- clean (-111) facet of monoclinic HfO2, reaction TiCl3* → TiCl2* + Cl* (further dissociation; following TiCl4 → TiCl3* + Cl*; the grafted Ti is bonded to two O of the surface), 1.31 nm² surface cell: r2SCAN+rVV10 change in activation barrier due to zero-point energy -0.01 eV, change in zero-point energy on reaction 0.00 eV